Calculated properties

- Ag2Cu3 (C2/m), on the lattice of Pd2Cu3: r2SCAN+rVV10 density of electronic states g(E) within roughly 0.2 eV on either side of the Fermi level 0.263 states/eV per atom
- Ti3Au (#123): LDA+SOC density of electronic states g(E) within roughly 0.2 eV on either side of the Fermi level 1.039 states/eV per atom, average v_F 1.931 10⁵ m/s
- Ti5GaAl4 (P4/mmm): r2SCAN+rVV10 density of electronic states g(E) within roughly 0.2 eV on either side of the Fermi level 0.765 states/eV per atom
- NiGaGe (#129): LDA density of electronic states g(E) within roughly 0.2 eV on either side of the Fermi level 0.391 states/eV per atom
- YZrPd2 (#38): HISS density of electronic states g(E) within roughly 0.2 eV on either side of the Fermi level 0.467 states/eV per atom, average v_F 4.813 10⁵ m/s
- YRuGe3 (#107): PBEsol density of electronic states g(E) within roughly 0.2 eV on either side of the Fermi level 0.354 states/eV per atom, arithmetic mean of the Voigt and Reuss shear moduli 41.32 GPa, E_Hill 110.5 GPa, elastic stiffness coefficient c11 172.3 GPa, elastic stiffness coefficient c12 73.24 GPa, elastic stiffness coefficient c13 89.36 GPa
- CaAlF6 (#225), +1.5% axial strain along [111] at fixed cross-section: TPSS density of electronic states g(E) within roughly 0.2 eV on either side of the Fermi level 1.444 states/eV per atom
- Sc2Co3Ga (#166), at 10 GPa: rVV10 density of electronic states g(E) within roughly 0.2 eV on either side of the Fermi level 1.166 states/eV per atom